First-principles data

When orthorhombic InCu2Ca2 (space group Cmmm) is calculated with r²SCAN, the absorption cross section per particle volume (C_abs/V) for a small sphere immersed in water, 400 to 700 nm is 31 μm²/μm³ and the absorption cross section per particle volume (C_abs/V) for a small sphere immersed in water, 700 to 1350 nm is 6.0 μm²/μm³.

We ran r²SCAN on FeGa2Se2S2 (space group C2) and found that its stiffness coefficient c46 is 0.1 GPa.

We ran r²SCAN on tetragonal Co3Fe5 (space group P4/mmm) and found that its magnetic moment per atom is 2.40 μB/atom.

When monoclinic Ga2Te3 (space group C2/m) is calculated with r²SCAN+rVV10, the energy above the hull (EAH) is 101 meV per atom, the cohesive energy is 3.00 eV/atom, the mass per unit volume is 5.51 g cm⁻³ and the formation energy with SOC is -0.277 eV/atom. When Ga2Te3 (F-43m) is measured, the cohesive energy is 3.04 eV per atom (heats of formation) and the formation enthalpy is -193 kJ/mol (298 K, calorimetry). When Ga2Te3 (sphalerite, F-43m) is measured, the density is 5.75 g/cm³.